interstitial H near the interface of SiO2 on relaxed Si0.25Ge0.75(001), d = 1.2 Å from interface 2 into a-SiO<sub>2</sub>, bonding: 1 Ge (q = +1), 1 Si (q = -1); DFT (r2SCAN) (remark: one site in one model; shallow levels aren't counted; its rebonding leaves an atom further out short of a bond; its depth differs with its charge); stable charge state q for E<sub>F</sub> anywhere in the Si<sub>0.25</sub>Ge<sub>0.75</sub> band gap: -1 e
amorphous In-Ga-O with In:Ga = 2:1, Ga atom (with a share of the trapped electrons; neighbours O at 1.86, 1.88 and 1.89 Å; nearest metal In at 2.86 Å; 1.56 Å from the defect) at an O vacancy (charge 0; the missing O was bonded to 2 In and 1 Ga; nearest metals Ga at 1.6 Å, In at 1.9 Å, In at 2.6 Å, Ga at 3.1 Å and In at 3.6 Å); LAK on r2SCAN geometries (remark: such values missed their lab check; a learned potential made the glass); ⁷¹Ga C_Q: -10.1 MHz; quadrupole asymmetry parameter η: 0.13